Computed values

Crystal	System	Functional	Remark	Peak cross-section of the O K-edge absorption (1st of 2 peaks) [Mb]	Peak cross-section of the O K-edge absorption (2nd of 2 peaks) [Mb]
amorphous InGaZnO4 quenched at 270 K/ps	O atom (neighbours Ga at 1.82 Å (which has 5 O), Ga at 1.94 Å (5 O), In at 2.18 Å (6 O)), quenched sample #5, defects: none, rearranged to lower energy, broadening: 1 eV, energy calibration: measured ZnO peak	r²SCAN with half a core hole	not checked against measurements; a learned potential made the glass	0.98	0.96